DFT results

* Al1 Ni2 (space group Cmc2₁): r2SCAN mean atomic volume 11.6 Å³/atom
* NbTaCN (space group P31m): r2SCAN formation energy -0.84 eV atom⁻¹